TiVMoCo (space group F-43m, #216), neutral vacancy on the Ti sublattice (v(Ti)), 32-atom cell by r²SCAN -> density of states within about 0.4 eV of the Fermi level 0.714 states/eV per atom
Ba2Pd4Zn3Ga (space group P-4m2), neutral Ga-on-Zn antisite (4-fold site), 30-atom cell by HSE06 -> density of states within about 0.4 eV of the Fermi level 0.389 states/eV per atom
ZrTi2In5 (space group I4/mmm, #139) by BEEF-vdW -> density of states within about 0.4 eV of the Fermi level 0.601 states/eV per atom
HfCo4Ag (space group F-43m, #216), Rh atom occupying a Co lattice site (Rh(Co)), 1 in 16 by HSE06 (remark: doubtful: the cell isn't fully relaxed) -> density of states within about 0.4 eV of the Fermi level 0.364 states/eV per atom, spin polarisation near the Fermi level -4.59 %, net spin moment of the cell 26.26 μB, largest spin moment on one atom 2.110 μB
Sc3ZrGa12 (space group P4/mmm), Cd substituting for Sc (site 2 of 2), 1 in 6 by PBEsol (remark: doubtful) -> density of states within about 0.4 eV of the Fermi level 0.362 states/eV per atom
Hf3C2Si (space group P63/mmc), neutral Si vacancy, 36-atom cell by r²SCAN -> density of states within about 0.4 eV of the Fermi level 0.263 states/eV per atom
V6MoMn (space group Cmmm, #65) by r²SCAN -> density of states within about 0.4 eV of the Fermi level 1.116 states/eV per atom
BaPtAl6 (space group P4/mmm, #123), neutral vacancy on the Al sublattice (V(Al)) (9-fold site), 32-atom cell by PBEsol -> density of states within about 0.4 eV of the Fermi level 0.361 states/eV per atom